Crystal; Symmetry; Case; Functional; Ionization energy [eV]
SiGe (001); Pmma, no. 51; H-terminated 5.5 Å slab; HSE06@PBE; 5.6
Li2SnN2 (10-11); P-3m1, no. 164; 7.5 Å slab; PBE+D3(BJ); 3.1